Simulation summary

When Co2MnAl in P4/mmm is calculated with DFT (r2SCAN), the net magnetization is 1.02 Bohr magnetons per atom. As measured, Co2MnAl (phase not stated) has a saturation moment per atom of 0.99 μB (5 K, SQUID magnetometry).
When MnPb2 in I4/mcm (sheared by +3% between the [110] and [001] axes) is calculated with DFT (LDA), the net magnetization is 0.00 Bohr magnetons per atom.